Calculated properties

At the r²SCAN level, MgAl2O4 in #121 shows a static dielectric constant of 5.2. Measurements on MgAl2O4 (spinel, Fd-3m) find a static permittivity of 8.2 (ceramic, at 1 kHz).

According to r²SCAN+rVV10, MgCN2 in #122 has a static dielectric constant of 5.8.